Calculated properties

formula  space group  system  method  remark  result
gas-phase ligand exchange Cu(dmap)2 + BH3 → CuH(dmap) + BH2OCH(CH2N(CH3)2)(CH3)  -  dmap: 1-dimethylamino-2-propoxide  PBE0-D3(BJ)//ωB97X-D3(BJ)  not checked against measurements  transition-state enthalpy at 298 K (relative to the separated reactants, doublet path, step 1 of 2) -147.1 kJ/mol
a-HfO2 (6.7 OH/nm²)  -  reaction C6H6N* + H2 → aniline + H* at a full inhibitor layer of aniline (bound by aniline + OH* → C6H6N* + H2O; 4.2 per nm²), 1.19 nm² surface unit cell  HSE06-D3(BJ)//r2SCAN+rVV10  r2SCAN+rVV10 missed its lab check on layers' densities and losses; a lower path may exist; one patch of a glass that a learned potential made  transition-state energy relative to the adsorbed state 1.03 eV; apparent barrier (transition state vs. separated reactants) 0.96 eV
P at the coincidence boundary between Mo (001) and TiN (001)  -  most stable interstitial site, 0.79 nm² per solute atom, 8:9 coincidence of surface unit cells, 45° in-plane rotation, strain in TiN of -0.7% and -0.7%  DFT-r2SCAN  not checked against measurements; an idealized interface, with no sites tried inside the TiN  dopant or impurity segregation energy, bulk Mo substitutional site as zero (negative if trapped) -1.42 eV
NH2* dissociation to NH* and H* on NiSi(010) with mixed Ni/Si termination (indexed with b < a < c)  -  -  r2SCAN+rVV10//rev-vdW-DF2  not checked against measurements  ΔEr (each adsorbed species calculated separately) -0.41 eV
gas-phase ion-pair formation e⁻ + TaEtCl3 → TaEtCl2⁺ (rearranged) + Cl⁻ + e⁻  -  -  ωB97M-V//ωB97X-D3(BJ)  not checked against measurements  minimum energy thermochemically required for the reaction at 0 K 7.77 eV
dissociative attachment process e + RuF6 → F⁻ + RuF5 in the gas phase  -  -  r2SCAN-D4//ωB97X-D3(BJ)  not checked against measurements  minimum energy thermochemically required for the reaction at 0 K -0.89 eV
dried amorphous SiO2, with strained, exposed Si and 1.4 free OH per nm²  -  O atom (bonded to C and Hf, and to Si of the surface; O-C 1.44 Å, O-Hf 2.14 Å, O-surface Si 1.75 Å) of intact adsorbed Hf(OMe)4, coverage 0.69 per nm²  HSE06 ΔSCF on r2SCAN+rVV10 geometries  not checked against measurements; one small patch, and a learned potential made the glass; the surface is metastable, as it has a lower form; at best metastable, as a reacted form is lower  ΔBE(O 1s) vs. O bonded to C and Hf in Hf(OMe)4(g) 2.55 eV
Cu substituting for one Si atom at a depth of 0.4 Å in Si-terminated ZrSi2(021)  -  axes c < a < b, Cu relaxes off the site  RPBE on rescaled rev-vdW-DF2 geometries  the same calculation in rev-vdW-DF2 missed its lab check on pure metals  energy to replace one silicon atom with copper using the elemental solids as reservoirs -0.02 eV; solute segregation energy (zero at the corresponding site 5.3 Å deep, negative where this site is more stable) -0.96 eV
In2O3 (amorphous)  -  O atom (bonded to 4 In; 3.22 Å from the defect) at interstitial H (charge -1; as H on metal; nearest metals In at 1.8 Å, In at 2.0 Å, In at 2.8 Å, In at 3.2 Å and In at 3.3 Å)  LAK on r2SCAN geometries  such values missed their lab check; a learned potential made the glass; usually not the lowest form at this charge  electric quadrupole coupling constant C_Q of the O-17 nucleus 1.66 MHz
subsurface interstitial O under the Al-terminated γ-TiAl(110) surface  -  indices of the four-atom cell, 1.5 O atoms/nm², most stable site up to 2.15 Å deep  BEEF-vdW on rescaled rev-vdW-DF2 geometries  the same calculation in rev-vdW-DF2 missed its lab check on pure metals  O absorption energy relative to H2O(g) − H2(g) (negative if exothermic) -1.09 eV; E_rel with respect to O_ads 0.76 eV
an O vacancy near the interface of amorphous Al2O3 on amorphous InGaZn4O7  -  0.4 Å into the amorphous Al2O3 from interface 2, total charge +2, reaction: H in the O vacancy + H on a nearby anion → the vacancy + H2  HISS + transition-state theory with a kT/h prefactor  one path at one site in one model; more than one step, with one saddle converged; not checked against measurements  base-10 logarithm of the zero-point-corrected forward rate in s⁻¹ at 125 °C 2.3; base-10 logarithm of the zero-point-corrected forward rate in s⁻¹ at 400 °C 6.9; decadic logarithm of the ZPVE-corrected rate constant of the reverse reaction in s⁻¹ at 125 °C 10.5; decadic logarithm of the ZPVE-corrected rate constant of the reverse reaction in s⁻¹ at 400 °C 11.7
In-Ga-Zn oxide (amorphous, 2:1:1 metal atomic ratio)  -  Ga atom (bonded to 5 O; 3.81 Å from the defect) at an O vacancy holding one H (charge -1; as H on metal; the missing O was bonded to 1 In, 1 Ga and 1 Zn; nearest metals In at 2.2 Å, In at 2.6 Å, Ga at 3.3 Å, Zn at 3.6 Å and Ga at 3.8 Å)  LAK on r2SCAN geometries  such values missed their lab check; a learned potential made the glass; it may ionize in a larger cell; metals trap two of the electrons, and in HSE06 such forms are almost never as stable as charge +1; includes a lasting rearrangement of the glass  ⁷¹Ga QCC (C_Q) 12.4 MHz
polar orthorhombic (Pca21) Hf0.5Zr0.5O2 with La on 6.25% of the cation sites and F on 3.12% of the anion sites  -  cell and ions relaxed to zero stress, single Hf15Zr15La2O62F2 SQS cell, single-domain state, 1 along the long axis, 3 along P measured from the fluorite phase  DFT-PBEsol  not checked against measurements  piezoelectric tensor component d33 -2.5 pm/V; piezoelectric tensor component d31 -3.2 pm/V; piezoelectric tensor component d32 -1.7 pm/V; piezoelectric tensor component d15 -3.3 pm/V; piezoelectric tensor component d24 9.6 pm/V; d33,f of a substrate-clamped film along the c axis -4.08 pm/V
aqueous cleavage of the Si-O bond of Si(OSi(OH)3)2F-OSi(OH)3 (a cluster model of SiO2) by HF  -  microsolvated by 3 extra waters, 1 mol/L etchant, associative route  ωB97M-V/SMD//B3LYP-D4  this method missed its lab check  electronic energy of the product complex relative to the isolated reactants -51.4 kJ mol⁻¹
second reaction intermediate (IM2) in the aqueous-phase In–As scission of the InAs model cluster In(OH)2(H2O)-AsH2 by HCl  -  3 further explicit waters, etchant at 1 mol/L, its parts already together, a path on which the metal first binds the new group; at this point: with the bond whole and a new group other than water on the metal  ωB97M-V/SMD//B3LYP-D4  -  bond order (Wiberg) of the In–As linkage to the departing fragment 0.48; net atomic charge of the indium centre from intrinsic atomic orbitals 1.35 e; leaving-arsenic IAO charge 0.29 e; Wiberg bond index of the newly formed In–Cl bond 0.67
D022 Al3Hf(112) with a flat, clean surface  -  primitive surface unit cell  r2SCAN + Boltzmann transport  this method missed its lab check on pure metals  surface diffuseness 1 − p (0 = fully specular) 0.702; Δρ·d per surface, thick-film limit, averaged over current directions 18.60 μΩ cm nm; resistivity size-effect coefficient per surface, Δρ × t, thick-film limit, transport along [11-1] 19.98 μΩ cm nm; resistivity size-effect coefficient per surface, Δρ × t, thick-film limit, transport along [1-10] 17.20 μΩ cm nm; 1 - p, unrelaxed (0 for a specular surface) 0.696; surface-scattering contribution to the resistivity–thickness product per surface, thick-film limit, for fully diffuse scattering (p = 0) 26.51 μΩ cm nm
PdAl  No. 198  point defect Pd_i  RPBE + defect scattering theory  not checked against measurements  residual resistivity increase per at.% of defects, dilute limit 20.2 μΩ cm per at.%
clean (100) surface of germanium with p(2×2) ordering of buckled dimers  -  N atom (in C9H24HfN3; bonded to 2 C and Hf, and to Ge of the surface; one of 2 alike) of the adsorbed product of the step Hf(NEtMe)4 → Hf(NEtMe)3* + NEtMe*, at a coverage of 0.78/nm²  r2SCAN+rVV10  the product may have lower forms  distance from N to its nearest bonded C neighbour 1.48 angstrom; max. N-C bond distance 1.49 angstrom; interatomic distance between bonded N and Hf atoms 2.31 angstrom; d(N–Ge_surf) 2.02 angstrom; height relative to the topmost heavy atom of the surface before adsorption 1.3 angstrom
Al  No. 225  point defect La_Al  LAK + defect scattering theory  -  residual resistivity increase per at.% of defects, dilute limit 6.54 μΩ cm per at.%
gaseous PtI2  -  -  r2SCAN-D4//PBE0-D3(BJ)  spin-orbit coupling is treated only roughly  E(BS singlet) − E(triplet) 18.3 kJ mol⁻¹
asymmetric 52.2° grain boundary (3 -4 0)/(2 -11 10) (Σ75) in CsCl-type OsAl  -  -  DFT-PBEsol  not checked against measurements  EGB 1.6 J/m^2
Ge-alloyed polar Pca2₁ ZrO2 with Ge on 6.25% of cation sites  -  epitaxial constraint: polar phase (111), biaxial strain -2%, orientation of lowest energy for this phase, 1 SQS, Zr30Ge2O64  r2SCAN+rVV10  not checked against measurements  shortest edge length of the pseudo-cubic unit cell 5.010 angstrom; intermediate-length cell edge in the pseudocubic setting 5.032 angstrom; longest pseudocubic axis 5.265 angstrom
beta-Si3N4  -  point defect Bi_Si, total spin moment of 1 μB in the 0 charge state and 0 μB in the -1 charge state, with a metastable structure in the 0 charge state  DD-r2SCAN + one-dimensional multiphonon theory with HSE06 coupling  it has rearranged away from the named sites; one charge is never the lowest (negative U); from an extrapolated curve; other routes probably dominate; near or past the s-wave limit, so it only shows fast capture; such values missed their lab check badly, and real capture can be far faster  σp (direct multiphonon, 300 K, q = -1) 3.1e-17 cm²
Hf0.5Zr0.5O2 in the tetragonal P42/nmc structure with Gd replacing 6.25% of the cations, charge-balanced by vacancies on 1.56% of the O sites  -  epitaxial constraint: polar phase (111), biaxial strain 0%, orientation of lowest energy for this phase, 1 SQS, Hf15Zr15Gd2O63  DFT-r2SCAN  the same calculation in r2SCAN+rVV10 missed its lab check; the tetragonal cell is distorted, and is tetragonal only on average  energy relative to the polar orthorhombic Pca2_1 film 19.7 meV per formula unit